Q: What does r²SCAN give for an O atom (bonded to 2 In and 2 Zn; 2.94 Å from the defect) at an O vacancy (charge 0; the missing O was bonded to 3 In; nearest metals In at 1.8 Å, In at 1.9 Å, In at 2.7 Å, Zn at 3.0 Å and Zn at 3.3 Å) in amorphous indium zinc oxide with an atomic In:Zn ratio of 1:1 (remark: such values missed their lab check; a learned potential made the glass)?
A: The nuclear quadrupole coupling constant C_Q of ¹⁷O is 3.36 MHz and the asymmetry parameter η of the electric field gradient tensor is 0.18.

Task: estimate the r2SCAN with semicore states result for an O atom (bonded to 1 Ga and 3 Zn at 1.88 to 2.11 Å) in amorphous gallium zinc oxide with an atomic Ga:Zn ratio of 1:5 (melt-quench model no. 1, without defects) (remark: such values missed their lab check; a learned potential made the glass; the sign means little, as η is near 1).
Answer: nuclear quadrupole coupling constant C_Q of ¹⁷O -2.88 MHz

Q: What does LAK on r2SCAN geometries give for an O atom (bonded to 1 In, 1 Ga and 1 Zn; 2.82 Å from the defect) at an O vacancy (charge +2; the missing O was bonded to 1 In, 1 Ga and 1 Zn; nearest metals In at 2.5 Å, Zn at 2.7 Å, Ga at 2.8 Å, Zn at 3.0 Å and In at 3.1 Å) in low-density non-crystalline InGaZnO4 (mass density 5.24 g/cm³) (remark: such values missed their lab check; a learned potential made the glass)?
A: The nuclear quadrupole coupling constant C_Q of ¹⁷O is 4.99 MHz.

Q: What does LAK on r2SCAN geometries give for an O atom (bonded to 3 In; 3.61 Å from the defect) at interstitial H (charge -1; as H on metal; nearest metals Zn at 1.8 Å, In at 1.9 Å, Ga at 2.9 Å, Zn at 3.1 Å and In at 3.1 Å) in non-crystalline In–Ga–Zn oxide with [In]:[Ga]:[Zn] = 3:2:1 (remark: such values missed their lab check; a learned potential made the glass; usually not the lowest form at this charge)?
A: The nuclear quadrupole coupling constant C_Q of ¹⁷O is 5.15 MHz.